Relaxed structures from a DFT study of a Ge vacancy near the interface of HfO2 on Ge(001)

They can include metastable forms and reference structures, such as a clean host or a free molecule. Learned potentials proposed many of the starting structures, and made any amorphous part.

A periodic cell (Ge87H4Hf37O86, charge +1, net moment 1 μB), relaxed in r2SCAN:
214
Lattice="11.3521 0 0 0 11.3521 0 -0.0988 -0.4446 27.7928" pbc="T T T"
Ge 0.313 2.423 0.478
Ge 5.817 7.928 0.522
Ge 11.055 8.745 0.465
Ge 2.622 0.03 0.625
Ge 3.255 4.964 0.638
Ge 8.106 5.495 0.555
Ge 5.074 3.198 0.66
Ge 8.75 11.271 0.704
Ge 9.778 6.994 1.698
Ge 7.041 9.762 1.726
Ge 1.421 4.06 1.949
Ge 4.149 6.859 1.942
Ge 4.165 1.352 1.956
Ge 1.267 9.87 1.983
Ge 10.057 1.376 2.082
Ge 6.886 4.059 2.055
Ge 11.253 5.574 3.164
Ge 5.627 11.193 3.211
Ge 2.733 8.377 3.273
Ge 8.433 8.386 3.26
Ge 8.459 2.719 3.365
Ge 2.734 2.649 3.46
Ge 5.586 5.569 3.465
Ge 11.324 11.234 3.523
Ge 7.035 1.233 4.7
Ge 9.875 4.196 4.721
Ge 1.313 6.944 4.671
Ge 4.195 9.809 4.687
Ge 4.164 4.108 4.809
Ge 7.028 7.018 4.782
Ge 9.827 9.767 4.762
Ge 1.38 1.285 4.923
Ge 5.634 2.676 6.141
Ge 2.728 5.558 6.144
Ge 11.278 8.352 6.133
Ge 11.276 2.767 6.204
Ge 8.465 5.598 6.167
Ge 5.577 8.415 6.181
Ge 2.835 11.195 6.225
Ge 8.427 11.203 6.16
Ge 7.035 4.135 7.535
Ge 4.252 1.296 7.617
Ge 9.825 1.303 7.561
Ge 1.368 4.172 7.617
Ge 4.116 6.975 7.58
Ge 9.896 6.971 7.611
Ge 1.359 9.749 7.559
Ge 7.01 9.839 7.595
Ge 5.589 5.556 8.94
Ge 11.31 11.203 8.949
Ge 2.814 2.745 9.003
Ge 8.456 2.746 8.985
Ge 8.473 8.424 8.998
Ge 5.636 -0.127 9.06
Ge -0.03 5.597 9.063
Ge 2.659 8.327 9.073
Ge 1.372 1.281 10.33
Ge 7.022 6.981 10.318
Ge 7.086 1.328 10.413
Ge 9.905 4.13 10.401
Ge 4.199 4.2 10.435
Ge 4.15 9.774 10.366
Ge 9.867 9.874 10.428
Ge 1.139 7.072 10.655
Ge 2.727 -0.16 11.749
Ge 8.516 5.673 11.723
Ge 5.595 8.362 11.743
Ge 0.023 2.689 11.788
Ge 5.648 2.736 11.847
Ge 8.609 0.026 11.946
Ge 2.708 5.599 11.912
Ge 6.999 9.937 13.018
Ge 4.101 1.319 13.107
Ge 7.246 4.103 13.109
Ge 10.049 7.119 13.068
Ge 1.321 4.126 13.288
Ge 4.175 7.011 13.262
Ge 1.384 9.939 13.381
Ge 10.099 1.4 13.453
Ge 5.903 5.681 14.31
Ge 5.526 -0.109 14.422
Ge 10.81 5.207 14.424
Ge 8.24 8.43 14.465
Ge 2.692 2.592 14.646
Ge 9.115 3.379 14.57
Ge 3.195 8.82 14.621
O 6.907 7.193 14.653
Ge 0.367 0.209 15.034
O 4.457 10.04 15.239
H 6.342 0.624 15.493
O 1.613 1.446 15.63
O 3.95 3.155 15.661
H 11.281 5.508 15.835
O 5.928 5.278 16.031
O 3.123 5.665 16.18
O 2.717 8.456 16.235
O 8.089 8.844 16.181
O 8.72 3.091 16.251
O 11.013 10.854 16.454
O 8.559 5.967 16.686
Hf 6.732 7.163 16.849
O 0.212 7.817 16.916
O 5.06 8.03 17.235
Hf 4.166 4.41 17.318
O 4.395 0.699 17.427
Hf 2 6.817 17.364
O 2.246 10.637 17.415
O 8.272 0.562 17.537
O 5.899 3.053 17.453
Hf 7.598 4.231 17.521
Hf 4.22 9.824 17.508
O 6.228 10.389 17.77
Hf 2.497 1.205 17.948
O 2.426 3.246 17.85
O 0.396 5.593 17.899
Hf 0.53 9.586 17.944
Hf 6.318 1.158 18.029
Hf 9.989 6.795 18.097
Hf 8.278 9.917 18.121
O 6.026 5.624 18.373
O 9.977 8.831 18.426
O 7.72 7.779 18.531
O 0.511 1.286 18.672
Hf 9.774 1.564 18.659
O 3.018 5.578 18.739
O 2.025 8.255 18.838
O 10.505 3.541 18.924
O 8.037 2.725 18.994
O 8.506 5.284 19.011
Hf 1.06 4.105 19.114
O 9.768 -0.301 19.396
O 4.089 9.873 19.554
O 5.786 0.89 19.919
O 2.897 1.061 19.918
O 4.327 3.655 19.927
Hf 6.925 6.502 19.942
O 0.932 10.269 19.858
O 10.366 6.642 20.045
O 7.57 10.114 20.039
Hf 9.151 4.003 20.491
O 5.986 8.151 20.584
Hf 3.48 5.38 20.739
Hf 2.458 9.091 20.702
Hf 0.869 0.816 20.76
O 10.036 1.847 20.786
O 1.238 2.838 20.787
O 1.387 5.337 20.777
Hf 5.688 10.238 20.765
Hf 4.47 2.039 20.997
Hf 9.186 10.332 21.218
O 3.373 7.31 21.273
O 7.962 5.495 21.356
O 5.437 5.752 21.449
O 10.534 4.511 21.853
Hf 10.883 6.722 21.929
O 0.855 8.338 22.024
O 9.375 8.494 21.968
O 8.098 3.101 22.091
O 4.113 9.53 22.086
O 1.951 10.861 22.067
O 10.816 -0.2 22.2
O 8.2 0.227 22.448
O 5.358 0.327 22.358
Hf 5.101 7.705 22.395
O 3.189 1.767 22.54
Hf 1.053 3.979 22.494
O 3.089 4.421 22.509
O 5.368 3.138 22.627
Hf 6.784 4.555 22.734
Hf 9.54 1.837 22.815
O 6.714 9.278 22.765
O 0.251 2.106 23.247
Hf 3.548 -0.107 23.381
O 0.82 5.852 23.43
O 6.715 6.73 23.403
Hf 0.586 9.826 23.375
O 9.528 6.447 23.487
Hf 8.305 8.146 23.758
Hf 6.675 -0.238 23.936
Hf 3.798 3.243 24.004
O 4.537 7.483 24.34
O 2.388 9.762 24.296
O 9.454 3.356 24.45
O 10.318 9.029 24.418
O 1.767 3.688 24.576
O 9.366 0.896 24.669
O 7.265 4.62 24.698
O 4.92 10.445 24.725
O 2.966 1.384 24.946
O 6.795 1.557 24.932
O 0.305 -0.164 25.043
O 4.716 4.743 24.959
O 7.966 9.867 24.971
Hf 0.993 1.756 25.131
Hf 9.251 5.35 25.125
Hf 5.982 6.276 25.322
Hf 1.409 5.706 25.39
O 8.054 6.998 25.551
Hf 3.59 8.812 25.613
Hf 9.775 10.544 25.623
Hf 8.374 2.291 25.794
O 2.145 7.471 25.833
O 10.96 5.663 26.096
O 11.02 2.348 26.635
O 5.182 7.8 26.681
O 2.454 4.789 26.891
H 0.279 7.924 26.948
O 8.548 0.506 27.047
O 8.555 4.083 26.973
H 5.465 2.341 27.055
O 3.31 9.934 27.262
O 1.456 0.819 27.616
O 6.621 6.012 27.642
O 9.864 9.692 27.62

A periodic cell (Ge87H4Hf37O86, charge +2), relaxed in r2SCAN:
214
Lattice="11.3521 0 0 0 11.3521 0 -0.0988 -0.4446 27.7928" pbc="T T T"
Ge 0.358 2.456 0.502
Ge 8.173 5.524 0.525
Ge 5.887 7.94 0.507
Ge 11.13 8.77 0.465
Ge 2.661 0.085 0.61
Ge 5.13 3.232 0.639
Ge 3.302 4.994 0.663
Ge 8.825 11.255 0.696
Ge 9.856 7.014 1.679
Ge 7.107 9.772 1.717
Ge 4.23 1.382 1.938
Ge 4.224 6.886 1.945
Ge 1.483 4.081 1.973
Ge 6.953 4.085 2.031
Ge 1.323 9.922 1.989
Ge 10.114 1.378 2.081
Ge 11.318 5.606 3.161
Ge 8.518 8.408 3.249
Ge 5.701 11.216 3.187
Ge 2.803 8.413 3.259
Ge 8.523 2.741 3.351
Ge 2.814 2.671 3.465
Ge 5.67 5.592 3.461
Ge 0.041 11.273 3.544
Ge 7.107 1.249 4.688
Ge 9.947 4.219 4.707
Ge 1.386 6.972 4.659
Ge 4.28 9.833 4.667
Ge 4.247 4.132 4.811
Ge 7.129 7.035 4.771
Ge 9.904 9.796 4.768
Ge 1.456 1.328 4.938
Ge 5.714 2.685 6.135
Ge 2.801 5.586 6.134
Ge 0.007 8.374 6.128
Ge 0.01 2.835 6.214
Ge 8.552 5.608 6.171
Ge 5.675 8.432 6.151
Ge 2.924 11.217 6.2
Ge 8.522 11.25 6.166
Ge 7.127 4.131 7.53
Ge 4.228 6.987 7.542
Ge 1.474 9.756 7.53
Ge 4.319 1.312 7.607
Ge 9.923 1.372 7.572
Ge 9.997 6.983 7.615
Ge 7.101 9.863 7.565
Ge 1.449 4.24 7.659
Ge 0.096 -0.103 8.887
Ge 5.64 5.52 8.905
Ge 5.743 -0.098 9.017
Ge 2.872 2.747 9.004
Ge 8.583 2.833 9.035
Ge 2.832 8.377 9.035
Ge 8.536 8.395 8.974
Ge 0.106 5.719 9.143
Ge 7.043 6.941 10.271
Ge 9.928 9.957 10.253
Ge 1.465 1.274 10.367
Ge 7.176 1.345 10.364
Ge 4.253 4.181 10.441
Ge 4.28 9.83 10.356
Ge 10.05 4.243 10.486
Ge 1.43 7.211 10.708
Ge 5.636 8.315 11.71
Ge 2.845 -0.183 11.798
Ge 8.636 -0.053 11.819
Ge 0.055 2.63 11.819
Ge 5.702 2.689 11.797
Ge 8.557 5.75 11.764
Ge 2.818 5.564 11.986
Ge 7.314 9.617 12.941
Ge 7.337 4.026 12.995
Ge 1.411 9.634 13.104
Ge 4.397 1.148 13.193
Ge 1.471 3.95 13.304
Ge 4.323 6.927 13.338
Ge 10.038 1.237 13.366
Ge 8.755 7.641 13.511
Ge 6.143 5.621 14.308
O 7.215 7.128 14.42
Ge 5.848 10.931 14.417
Ge 2.76 2.303 14.645
Ge 9.024 3.149 14.551
Ge 3.24 8.743 14.615
Ge 0.27 -0.092 14.787
Ge 11.028 4.516 14.828
Ge 10.383 6.796 15.209
O 4.518 9.968 15.169
O 1.586 1.066 15.324
H 6.549 0.315 15.574
O 0.466 7.532 15.861
O 6.362 5.384 16.046
O 3.311 2.761 16.234
O 8.33 3.104 16.175
H 0.149 3.986 16.186
O 10.981 10.531 16.198
O 2.837 8.496 16.302
O 7.828 9.246 16.263
O 3.085 5.634 16.434
O 9.085 6.523 16.444
Hf 6.977 7.538 16.559
O 5.247 8.1 17.13
O 4.377 0.548 17.329
Hf 1.852 6.958 17.31
O 5.559 2.956 17.536
Hf 7.181 4.094 17.491
Hf 4.169 9.827 17.489
O 2.198 10.671 17.486
O 8.184 0.565 17.618
Hf 2.4 1.316 17.721
Hf 3.813 4.339 17.719
Hf 6.221 1.081 18.043
O 0.174 5.896 17.96
O 0.307 1.091 18.094
Hf 8.254 9.889 18.14
Hf 0.352 10.111 18.145
O 2.017 3.335 18.191
O 10.135 8.675 18.187
O 6.15 10.344 18.261
Hf 9.753 6.766 18.38
O 5.577 5.397 18.471
O 7.717 7.753 18.502
Hf 9.758 1.538 18.677
O 8.215 5.325 18.709
O 1.606 8.412 18.811
O 2.645 5.704 18.94
O 7.913 2.746 19.013
O 10.381 3.513 18.979
O 9.873 10.858 19.131
Hf 0.79 4.399 19.311
O 3.946 9.836 19.501
O 2.798 1.192 19.775
Hf 6.581 6.48 19.751
O 5.684 0.985 19.921
O 4.08 3.766 19.961
O 0.887 10.591 20.046
O 7.706 10.169 20.18
O 10.057 6.103 20.283
Hf 8.931 4.12 20.411
O 5.881 8.183 20.463
Hf 5.717 10.263 20.586
Hf 2.389 9.193 20.682
O 10.118 1.425 20.758
O 1.186 3.018 20.814
Hf 4.331 2.086 20.942
Hf 3.276 5.48 20.894
O 1.104 5.546 21.068
O 7.635 5.487 21.14
Hf 1.112 0.987 21.156
Hf 9.413 10.562 21.183
O 3.268 7.423 21.282
O 5.222 5.817 21.483
O 10.306 3.964 21.921
O 9.46 8.625 21.907
O 7.935 3.127 22.007
Hf 10.885 6.816 21.988
O 0.837 8.349 22.019
O 4.159 9.622 21.996
O 2.019 10.77 22.16
O 5.354 0.421 22.323
O 2.969 1.714 22.387
Hf 5.08 7.808 22.363
O 10.933 -0.287 22.451
O 8.294 0.335 22.454
O 5.176 3.176 22.62
Hf 0.871 4 22.628
O 2.901 4.493 22.618
Hf 6.64 4.575 22.682
O 6.693 9.309 22.694
Hf 9.537 2.02 22.795
O 0.346 2.005 23.185
O 9.39 6.437 23.324
O 6.682 6.778 23.303
Hf 3.616 -0.106 23.387
Hf 0.636 9.738 23.504
O 0.523 5.822 23.568
Hf 8.28 8.216 23.617
Hf 6.712 -0.157 23.824
Hf 3.693 3.319 24.042
O 4.541 7.52 24.307
O 2.496 9.763 24.318
O 9.501 3.436 24.44
O 10.347 8.939 24.466
O 7.245 4.698 24.599
O 9.635 0.995 24.679
O 1.628 3.696 24.67
O 4.993 10.495 24.711
O 8.021 9.945 24.832
O 2.948 1.433 24.875
O 7.012 1.579 24.877
O 4.684 4.76 24.94
Hf 9.211 5.426 25.061
O 0.401 -0.277 25.181
Hf 0.943 1.676 25.166
Hf 5.999 6.331 25.255
O 8.015 7.08 25.447
Hf 1.302 5.715 25.506
Hf 3.619 8.805 25.643
Hf 9.792 10.532 25.592
Hf 8.551 2.278 25.838
O 2.131 7.477 25.772
O 10.843 5.76 26.183
O 10.99 2.356 26.669
O 5.211 7.797 26.671
O 8.55 4.133 26.899
O 8.613 0.471 27.02
H 5.507 2.38 27.028
O 2.416 4.864 26.954
H 0.419 7.989 26.974
O 3.325 9.957 27.257
O 1.525 0.905 27.579
O 6.702 6.052 27.615
O 9.91 9.675 27.589

A periodic cell (Ge87H4Hf37O86, charge +2), relaxed in r2SCAN:
214
Lattice="11.3521 0 0 0 11.3521 0 -0.0988 -0.4446 27.7928" pbc="T T T"
Ge 0.295 2.414 0.475
Ge 5.805 7.921 0.524
Ge 11.038 8.73 0.457
Ge 2.605 0.021 0.625
Ge 3.24 4.95 0.634
Ge 8.093 5.487 0.556
Ge 5.054 3.18 0.655
Ge 8.736 11.26 0.699
Ge 9.757 6.984 1.698
Ge 7.021 9.756 1.725
Ge 1.4 4.052 1.947
Ge 4.128 6.848 1.932
Ge 4.141 1.344 1.96
Ge 6.866 4.046 2.046
Ge 1.248 9.854 1.976
Ge 10.038 1.365 2.078
Ge 11.23 5.564 3.157
Ge 5.603 11.179 3.208
Ge 2.708 8.358 3.263
Ge 8.407 8.375 3.256
Ge 8.435 2.704 3.357
Ge 2.705 2.637 3.459
Ge 5.561 5.553 3.453
Ge 11.299 11.214 3.51
Ge 7.009 1.221 4.693
Ge 9.848 4.182 4.71
Ge 1.286 6.932 4.664
Ge 4.162 9.795 4.677
Ge 4.136 4.102 4.802
Ge 6.991 7.007 4.773
Ge 9.8 9.752 4.752
Ge 1.347 1.265 4.912
Ge 5.603 2.664 6.125
Ge 2.694 5.546 6.138
Ge 11.249 8.337 6.122
Ge 8.4 11.183 6.15
Ge 11.244 2.746 6.189
Ge 8.433 5.583 6.152
Ge 5.534 8.398 6.178
Ge 2.802 11.174 6.216
Ge 9.796 1.281 7.547
Ge 7 4.127 7.517
Ge 4.216 1.284 7.593
Ge 1.334 4.149 7.599
Ge 4.057 6.974 7.585
Ge 9.86 6.961 7.59
Ge 1.316 9.737 7.553
Ge 6.967 9.823 7.578
Ge 5.543 5.55 8.924
Ge 11.279 11.193 8.945
Ge 5.594 -0.139 9.043
Ge 2.783 2.723 8.988
Ge 8.413 2.72 8.96
Ge 11.277 5.557 9.032
Ge 8.432 8.399 8.989
Ge 2.596 8.337 9.104
Ge 1.355 1.258 10.324
Ge 6.979 6.955 10.305
Ge 7.04 1.314 10.39
Ge 9.852 4.111 10.362
Ge 4.165 4.189 10.414
Ge 4.104 9.788 10.377
Ge 9.812 9.86 10.404
Ge 1.069 7.005 10.659
Ge 8.506 5.659 11.745
Ge 2.668 -0.174 11.843
Ge 0.007 2.68 11.787
Ge 5.62 2.739 11.817
Ge 5.564 8.372 11.765
Ge 8.571 0.018 11.912
Ge 2.693 5.59 11.902
Ge 10.132 7.17 12.9
Ge 6.978 9.946 13.025
Ge 4.104 1.327 13.086
Ge 7.223 4.086 13.092
Ge 1.125 9.804 13.233
Ge 1.314 4.119 13.281
Ge 4.123 7.047 13.265
Ge 10.093 1.368 13.408
Ge 5.887 5.704 14.328
Ge 5.53 -0.069 14.437
Ge 10.818 5.259 14.376
Ge 8.273 8.428 14.451
Ge 9.14 3.404 14.587
O 6.947 7.182 14.633
Ge 3.104 8.973 14.628
Ge 2.728 2.608 14.662
Ge 0.518 0.155 15.092
O 4.434 10.1 15.242
H 6.362 0.657 15.497
O 3.992 3.202 15.639
O 1.663 1.472 15.662
H 11.265 5.638 15.776
O 5.944 5.298 16.035
O 8.732 3.1 16.247
O 3.148 5.678 16.191
O 2.744 8.47 16.225
O 8.118 8.848 16.161
O 11.049 10.87 16.47
O 8.579 5.972 16.683
Hf 6.759 7.18 16.846
O 0.246 7.837 16.926
O 5.083 8.049 17.218
Hf 4.192 4.427 17.337
O 4.417 0.719 17.447
Hf 2.025 6.831 17.371
O 2.264 10.652 17.404
O 5.919 3.066 17.455
Hf 7.616 4.245 17.534
Hf 4.25 9.84 17.523
O 8.301 0.578 17.552
O 6.255 10.41 17.741
O 2.462 3.249 17.855
O 0.423 5.598 17.883
Hf 2.524 1.213 17.991
Hf 6.343 1.175 18.047
Hf 0.551 9.599 17.981
Hf 10.019 6.799 18.097
Hf 8.3 9.93 18.125
O 6.047 5.635 18.373
O 9.993 8.836 18.416
O 7.731 7.798 18.527
O 0.534 1.296 18.69
Hf 9.801 1.571 18.682
O 3.04 5.591 18.746
O 2.053 8.275 18.843
O 10.524 3.554 18.927
O 8.056 2.741 18.994
O 8.527 5.304 19.013
Hf 1.081 4.114 19.114
O 9.797 -0.306 19.405
O 4.12 9.886 19.562
O 5.809 0.901 19.935
O 4.348 3.663 19.937
Hf 6.942 6.521 19.947
O 0.965 10.287 19.876
O 2.922 1.065 19.951
O 10.398 6.655 20.041
O 7.582 10.13 20.032
Hf 9.169 4.021 20.494
O 6.004 8.166 20.591
Hf 3.499 5.387 20.748
Hf 2.482 9.103 20.719
Hf 0.885 0.832 20.793
O 10.049 1.856 20.792
O 1.256 2.849 20.789
O 1.407 5.341 20.774
Hf 5.71 10.253 20.79
Hf 4.495 2.051 21.021
Hf 9.193 10.338 21.227
O 3.39 7.319 21.278
O 7.984 5.517 21.357
O 5.457 5.764 21.448
O 10.549 4.527 21.854
Hf 10.892 6.737 21.935
O 0.87 8.348 22.025
O 9.383 8.496 21.97
O 8.109 3.116 22.085
O 4.125 9.542 22.096
O 1.962 10.874 22.089
O 10.824 -0.199 22.204
O 8.204 0.238 22.449
O 5.367 0.343 22.375
Hf 5.114 7.716 22.401
Hf 1.066 3.992 22.493
O 3.102 4.438 22.521
O 3.203 1.782 22.555
O 5.381 3.157 22.645
Hf 6.802 4.57 22.732
Hf 9.543 1.845 22.819
O 6.726 9.294 22.764
O 0.26 2.107 23.233
Hf 3.558 -0.094 23.402
O 0.83 5.867 23.43
O 6.724 6.742 23.407
Hf 0.597 9.83 23.383
O 9.536 6.453 23.494
Hf 8.313 8.15 23.765
Hf 6.685 -0.228 23.951
Hf 3.804 3.258 24.02
O 4.543 7.488 24.343
O 2.397 9.766 24.307
O 10.327 9.031 24.421
O 9.459 3.359 24.451
O 1.765 3.695 24.572
O 9.373 0.895 24.668
O 7.268 4.632 24.695
O 4.932 10.453 24.738
O 6.805 1.566 24.946
O 0.312 -0.158 25.044
O 2.963 1.393 24.959
O 4.712 4.752 24.99
O 7.975 9.869 24.975
Hf 0.99 1.765 25.126
Hf 9.252 5.356 25.13
Hf 5.986 6.281 25.326
Hf 1.411 5.711 25.391
O 8.06 7.003 25.56
Hf 3.594 8.812 25.62
Hf 9.784 10.545 25.625
Hf 8.39 2.29 25.802
O 2.154 7.469 25.85
O 10.962 5.666 26.099
O 11.003 2.339 26.633
O 5.188 7.806 26.684
O 2.433 4.765 26.891
H 0.257 7.907 26.94
O 8.55 0.5 27.047
O 8.554 4.083 26.976
H 5.442 2.316 27.052
O 3.312 9.933 27.272
O 1.44 0.811 27.622
O 6.611 6.008 27.645
O 9.853 9.681 27.622

A periodic cell (Ge87H4Hf37O86, charge +2), relaxed in r2SCAN:
214
Lattice="11.3521 0 0 0 11.3521 0 -0.0988 -0.4446 27.7928" pbc="T T T"
Ge 0.333 2.42 0.496
Ge 8.157 5.497 0.523
Ge 5.856 7.915 0.488
Ge 11.107 8.729 0.483
Ge 2.635 0.033 0.614
Ge 5.111 3.193 0.632
Ge 3.285 4.965 0.595
Ge 8.792 11.253 0.685
Ge 9.82 6.983 1.703
Ge 7.076 9.751 1.715
Ge 4.202 1.348 1.936
Ge 1.462 4.068 1.934
Ge 4.192 6.847 1.923
Ge 6.933 4.054 2.023
Ge 1.31 9.867 1.996
Ge 10.086 1.359 2.083
Ge 11.302 5.572 3.17
Ge 5.664 11.19 3.202
Ge 2.779 8.364 3.27
Ge 8.474 8.38 3.259
Ge 2.781 2.654 3.448
Ge 8.495 2.712 3.358
Ge 5.636 5.557 3.446
Ge 0.013 11.231 3.53
Ge 7.081 1.223 4.7
Ge 9.925 4.18 4.718
Ge 1.362 6.936 4.684
Ge 4.236 9.802 4.684
Ge 4.219 4.105 4.808
Ge 7.071 7.003 4.779
Ge 9.873 9.755 4.768
Ge 1.433 1.284 4.919
Ge 5.682 2.662 6.144
Ge 11.328 8.348 6.149
Ge -0.017 2.76 6.209
Ge 2.789 5.557 6.159
Ge 8.52 5.584 6.165
Ge 5.616 8.406 6.175
Ge 2.875 11.183 6.233
Ge 8.475 11.19 6.169
Ge 7.09 4.123 7.534
Ge 4.314 1.267 7.622
Ge 9.893 1.284 7.564
Ge 1.45 4.145 7.627
Ge 4.156 6.997 7.607
Ge 9.954 6.952 7.62
Ge 1.404 9.741 7.594
Ge 7.05 9.818 7.596
Ge 5.642 5.561 8.926
Ge 2.882 2.693 9.026
Ge 8.516 2.721 8.976
Ge 8.493 8.385 9.005
Ge 0.004 11.188 8.996
Ge 0.06 5.589 9.059
Ge 2.724 8.366 9.147
Ge 5.68 11.185 9.082
Ge 1.462 1.229 10.39
Ge 7.157 1.281 10.4
Ge 9.98 4.121 10.354
Ge 4.292 4.181 10.409
Ge 7.048 6.955 10.364
Ge 9.823 9.878 10.419
Ge 4.177 9.842 10.495
Ge 1.218 7.037 10.692
Ge 0.082 2.675 11.744
Ge 8.631 5.665 11.697
Ge 5.803 2.771 11.809
Ge 5.672 8.399 11.816
Ge 2.798 5.53 11.899
Ge 2.78 -0.113 11.971
Ge 8.618 -0.006 12.015
Ge 10.204 7.165 12.921
Ge 4.205 1.506 13.089
Ge 7.542 3.956 13.076
Ge 4.381 6.838 13.243
Ge 7.002 9.932 13.191
Ge 1.387 4.099 13.254
Ge 10.334 1.239 13.397
Ge 2.28 9.833 14.112
Ge 6.216 5.523 14.235
Ge 10.92 5.255 14.343
Ge 5.362 -0.085 14.426
Ge 9.435 3.235 14.532
Ge 8.402 8.391 14.498
Ge 2.78 2.71 14.719
O 7.177 7.044 14.654
Ge 0.631 0.204 15.135
O 3.931 10.34 15.07
Ge 3.848 7.471 15.533
H 6.137 0.439 15.643
O 1.687 1.623 15.742
H 0.007 5.645 15.746
O 3.846 3.478 15.823
O 6.148 5.157 15.998
O 9.048 2.883 16.273
O 8.283 8.658 16.288
O 3.245 6.044 16.419
O 5.205 8.234 16.448
O 2.696 8.516 16.408
O 10.882 -0.004 16.537
O 8.6 5.846 16.818
Hf 6.826 7.019 16.824
O -0.029 8.157 17.08
O 7.999 0.345 17.172
Hf 7.644 4.014 17.323
O 4.274 0.697 17.384
Hf 4.031 9.998 17.404
O 5.824 3.088 17.529
O 2.044 10.69 17.541
Hf 4.114 4.452 17.613
Hf 1.707 7.087 17.612
O 0.215 5.748 17.839
Hf 6.275 1.138 17.962
Hf 2.35 1.327 18.001
Hf 9.806 1.556 17.976
O 2.26 3.378 17.957
Hf 9.865 6.962 18.121
Hf 8.122 9.882 18.13
O 6.042 10.262 18.099
Hf 0.164 9.983 18.177
O 5.587 5.955 18.278
O 7.68 7.647 18.538
O 0.448 1.275 18.694
O 8.047 2.364 18.698
O 10.358 3.49 18.803
O 2.727 5.691 18.835
O 9.707 -0.232 18.874
O 7.847 4.859 19.046
O 9.832 8.848 18.954
O 1.595 8.386 19.066
Hf 0.847 4.269 19.151
O 3.88 9.785 19.416
O 5.695 0.955 19.827
O 4.247 3.785 19.81
O 2.838 1.121 19.927
Hf 6.706 6.393 19.939
O 10.038 6.27 19.955
O 7.657 10.23 20.088
O 0.474 10.41 20.138
Hf 9.021 3.879 20.434
O 5.95 8.176 20.496
Hf 5.637 10.241 20.515
O 1.218 3.012 20.728
Hf 3.311 5.472 20.806
Hf 2.347 9.157 20.807
O 10.105 1.656 20.855
Hf 4.433 2.105 20.943
O 1.171 5.526 20.853
Hf 9.534 10.296 20.931
Hf 0.819 1.003 20.977
O 7.851 5.425 21.331
O 3.293 7.393 21.305
O 5.302 5.787 21.435
O 10.402 4.434 21.776
Hf 10.796 6.683 21.818
O 9.409 8.504 21.843
O 8.015 3.001 22.024
O 0.791 8.293 22.01
O 4.14 9.609 21.951
O 1.92 10.858 22.081
O 5.359 0.369 22.221
O 10.786 -0.294 22.405
O 8.306 0.063 22.376
Hf 5.108 7.781 22.382
O 3.143 1.787 22.454
Hf 0.884 4.015 22.531
O 2.932 4.452 22.495
O 5.259 3.171 22.559
Hf 6.734 4.524 22.743
Hf 9.444 1.685 22.776
O 6.672 9.217 22.766
O 0.307 2.008 23.049
Hf 3.574 -0.088 23.331
O 6.691 6.711 23.33
O 9.474 6.447 23.371
Hf 0.589 9.734 23.448
O 0.647 5.843 23.457
Hf 8.318 8.185 23.655
Hf 6.718 -0.243 23.753
Hf 3.662 3.257 23.962
O 2.494 9.686 24.175
O 4.544 7.503 24.304
O 9.605 3.414 24.413
O 10.32 8.928 24.432
O 1.629 3.67 24.566
O 9.815 0.962 24.74
O 7.249 1.533 24.657
O 7.312 4.635 24.661
O 4.955 10.537 24.66
O 2.832 1.379 24.841
O 4.742 4.725 24.811
O 8.032 9.936 24.861
Hf 0.814 1.657 25.042
Hf 9.264 5.398 25.058
O 0.446 -0.363 25.161
Hf 6.003 6.287 25.26
Hf 1.353 5.713 25.399
O 8.039 7.048 25.454
Hf 3.595 8.81 25.597
Hf 9.815 10.479 25.623
Hf 8.653 2.3 25.798
O 2.129 7.484 25.769
O 10.922 5.726 26.13
O 10.98 2.332 26.659
O 5.189 7.778 26.651
O 2.499 4.82 26.837
O 8.607 4.108 26.925
O 8.608 0.459 27.002
H 5.503 2.338 27.024
H 0.357 7.924 26.978
O 3.299 9.958 27.213
O 1.461 0.824 27.632
O 6.682 6.021 27.598
O 9.895 9.648 27.614
